{"compound": "Al₅GaNAs₅", "space_group": "P3m1", "method": "GFN1-xTB (tight binding)", "remark": "doubtful: the cell is unstable against strain in DFT", "polycrystalline shear modulus in the Voigt-Reuss-Hill approximation [GPa]": 24.21, "polycrystalline Young's modulus (Hill) [GPa]": 65.00, "second-order elastic constant C11 [GPa]": 102.3, "second-order elastic constant C12 [GPa]": 60.64, "second-order elastic constant C13 [GPa]": 40.54, "second-order elastic constant C33 [GPa]": 131.8}
{"compound": "PbSn₄GeS₂Te₄", "space_group": "Cm", "method": "GGA-PBEsol", "polycrystalline shear modulus in the Voigt-Reuss-Hill approximation [GPa]": 20.20, "polycrystalline Young's modulus (Hill) [GPa]": 51.57, "highest Gamma-point phonon wavenumber of the calculated cell [cm⁻¹]": 213.5, "enthalpy of mixing ΔH_mix from the P3m1 end members Sn₂GeSTe₂ and Sn₂PbSTe₂ [meV per atom]": 0.933, "Poisson's ratio (Voigt–Reuss–Hill average)": 0.277, "longitudinal sound speed in the polycrystalline material [km/s]": 3.170}